Calculated properties

Formula  Case  Functional  Remark  Isotropic ¹¹⁵In hyperfine coupling a [MHz]  Axial ¹¹⁵In hyperfine coupling b (A∥ = a + 2b) [MHz]
cubic indium sesquioxide  fluorine interstitial defect next to a molybdenum dopant on an indium site, charge 0, spin 1, on the In site with 6 O at a mean 2.19 Å, about C1 symmetry, nucleus: In with 6 O at 2.17 to 2.22 Å, 3.39 Å from the atom with the most spin  r2SCAN on HSE06 geometries  the isotropic part lacks core polarization  139  1.48